Computed values

| compound | space group | case | method | remark | result | observed |
|---|---|---|---|---|---|---|
| RbBa2Bi2O7 | I4/mmm | - | r2SCAN | - | root-mean-square Fermi speed ⟨v_F²⟩^(1/2) 5.88 10⁵ m/s; intraband plasma frequency for a-axis polarisation 2.88 eV; ω_p (E ∥ b) 2.88 eV; Drude plasma frequency for E ∥ c 0.45 eV | - |
| calcite-type BO3Sc | R-3c, no. 167 | wavelength: 150, thickness: 2000, diameter: 50, bias: 3, gap: HSE06, bands: semilocal | AMSET (on r²SCAN's bands) | - | electron mobility in the photodiode 13.6 cm²/(V s); photodiode hole mobility μ_h 5.1 cm²/(V s) | - |
| tetragonal AgAlTe4Zn2(102) | I-42m, no. 121 | - | r²SCAN+rVV10 | - | surface energy 0.45 J/m^2 | - |
| Ruddlesden-Popper Ca3O7Ti2 | - | - | HSE06 | - | a-axis lattice thermal conductivity at 300 K (BTE, HSE06) 3.28 W/(m K); κ_L along b at 300 K (BTE, HSE06) 3.58 W/(m K); c-axis κ_l at T = 300 K obtained by solving the BTE at the HSE06 level 3.59 W/(m K); HSE06 BTE mean free path Λ_50 at 50% thermal conductivity accumulation at 300 K 16.8 nm; Tr(κ_L)/3 of the isotope-pure crystal at 300 K from the phonon Boltzmann equation with HSE06 3.49 W/(m K); 4ph share of the total scattering rate of heat-carrying phonons at 300 K (HSE06 phonon BTE) 8.6 % | - |
| tetragonal Al2SiTe | I-42d, no. 122 | - | HSEsol | - | net magnetization 0.00 μ_B/atom | - |
| Ca9Sn3O2 | P-3m1 | - | r2SCAN | - | electron-phonon coupling strength calculated with r2SCAN for 0.05 added electrons per atom 0.155; r2SCAN logarithmically averaged phonon energy ħω_log with 0.05 added electrons per atom 17.4 meV; superconducting critical temperature T_c at an electron doping of 0.05 per atom (anisotropic theory, r2SCAN) 0.0 K; r2SCAN-calculated critical temperature for superconductivity at an electron doping level of 0.05 per atom 0.0 K | - |
| orthorhombic Mg3SeTe2(100) | Cmc2_1, no. 36 | - | r²SCAN+rVV10 | - | ionization energy 6.35 eV | - |
| tetragonal KMgSb | P4/nmm, no. 129 | gap: G0W0, wavelength: 532, height: 106 | MPB, on r²SCAN with the gap of G0W0@r²SCAN | - | min. pitch of two adjacent waveguides operating at 532 nm 474 nm | - |
| rhombohedral Bi6MoO12 | R-3, no. 148 | - | r²SCAN's bands fitted to HSE06's (with spin-orbit coupling) | - | band gap used in the calculation (HSE06 with spin-orbit coupling) 2.44 eV | - |
| orthorhombic SeSi2 | Cmcm, no. 63 | - | r2SCAN | - | V/N 23.6 Å³/atom | - |
| tetragonal LaTh | P4/mmm, no. 123 | - | r²SCAN+rVV10 | - | compression modulus 38 GPa | - |
| cubic O4TiV2 | Fd-3m, no. 227 | - | r²SCAN+rVV10 | - | V/N 10.8 Å³/atom | - |
| tetragonal BaBi2Pb2 | I4/mmm, no. 139 | - | r²SCAN+rVV10 | - | spin polarization P of the electric current (P < 0 for minority spin) 0.00 %; root-mean-square Fermi speed ⟨v_F²⟩^(1/2) 6.87 10⁵ m/s; minimum plasma frequency over all directions 3.56 eV; ρλ product 21.2 10⁻¹⁶ Ω m²; ρ_0λ along the optimal transport axis 17.0 10⁻¹⁶ Ω m²; product of bulk resistivity and mean free path along the least favourable axis 24.1 10⁻¹⁶ Ω m² | - |
| Ni2TiIn | Fm-3m | (110) surface, no spin | r2SCAN | - | surface energy 1.65 J/m^2 | - |
| jeppeite (K2O13Ti6) | C2/m, no. 12 | - | r²SCANh | - | calculated smallest valence-to-conduction band separation at the same k-point 4.29 eV; crystallographic density D_x 3.60 g/cm^3; ΔE vs. competing phases -21 meV per atom | band gap = 3.5 eV (powder), density = 3.3 g/cm³ (single crystal, whisker) |
| tetragonal AlNdO4Sr | I4mm, no. 107 | - | r²SCAN+rVV10 | 4f levels left out | calculated energy band gap 3.69 eV | - |
| SbTeSe4 | P-1 | - | r²SCAN+rVV10 | - | compression modulus 10 GPa | - |
| orthorhombic PdRhSn | Pnma, no. 62 | - | r2SCAN | - | width of the spectral range with hyperbolic behavior 0.00 eV; chroma √(a*² + b*²) 7; lightness L* 78; a* value -2; CIE 1976 colour parameter b* 6; lowest of the three principal plasma energies 3.73 eV | - |
| orthorhombic CaO3Ti | Pnma, no. 62 | - | r2SCAN | - | TDDFT absorption depth at 30.4 nm 9.7 nm; TDDFT absorption depth at 58.4 nm 7.1 nm; 30.4 nm reflectivity calculated with time-dependent DFT 2.38 %; 58.4 nm reflectivity calculated with time-dependent DFT 9 % | - |
| orthorhombic CuGaSTe | I2_12_12_1, no. 24 | - | HSEsol | - | calculated energy band gap 1.36 eV | - |
| monoclinic BrSbSr | C2/m, no. 12 | temperature: 300 | r²SCAN+rVV10 | without scattering by electrons; metallic, and in good metals electrons carry most of the heat; the lattice part leaves out scattering by electrons, so may be too high | highest principal lattice thermal conductivity (LTC) at 300 K from an r2SCAN phonon BTE calculation 3.17 W/(m K); isotopically pure average lattice thermal conductivity at 300 K (r2SCAN, BTE) 2.38 W/(m K); r2SCAN phonon thermal conductivity in the a direction at 300 K from Boltzmann transport theory 3.17 W/(m K); component of the lattice thermal conductivity tensor along b at 300 K (DFT-r2SCAN, BTE) 2.52 W/(m K); lattice thermal conductivity along the c axis at 300 K (BTE, r2SCAN) 1.41 W/(m K) | - |
| alpha-Ga2O3 | R-3c, no. 167 | - | Boltzmann equation in the hybrid HSE06 | - | off-diagonal share of the phonon thermal conductivity at 300 K calculated with HSE06 3.83 %; κ_L,max/κ_L,min at 300 K (HSE06, BTE) 1.19; HSE06 Boltzmann-transport lattice thermal conductivity κ_l along the poorest-conducting direction at 300 K 13.55 W/(m K); mean relative phonon linewidth at 300 K (HSE06) 2.1 %; HSE06-BTE ⟨κ_l⟩ at 300 K 14.43 W/(m K) | Ga2O3 (β, C2/m): thermal conductivity = 0.2 W/(cm K) |
| antiperovskite NTi3Tl | - | - | r2SCAN | - | crystallographic density D_x 8.07 g/cm^3; ΔE vs. competing phases 37 meV per atom; cohesive energy per atom 5.04 eV/atom; DOS at the Fermi level 0.42 per eV per atom | - |
| monoclinic Na2S3Zr | C2/m, no. 12 | - | r2SCAN | - | compression modulus 47 GPa | - |